DFT results

transition state for aqueous cleavage of the Zn-Se bond in the Zn(OH)(H2O)2-SeH cluster model of ZnSe by OH⁻, 3 further explicit waters, etchant at 1 mol/L, hydrolysis; at this point: Zn-O forms and Zn-Se breaks by ωB97M-V/SMD//B3LYP-D4 => WBI(Zn–Se_leaving) 0.04, IAO atomic charge at the Zn centre 1.52 e, IAO partial charge of the leaving selenium atom -0.92 e, WBI of the forming Zn–O bond 0.10
first activated complex in the wet oxidation of the Zn-Se bond of ZnSe cluster Zn(OH)(H2O)2-SeH by Br2 in aqueous solution, 3 further explicit waters, etchant at 1 mol/L, multistep oxidation; at this point: Se-Br forms by ωB97M-V/SMD//B3LYP-D4 => WBI(Zn–Se_leaving) 0.37, IAO atomic charge at the Zn centre 1.46 e, IAO partial charge of the leaving selenium atom -0.79 e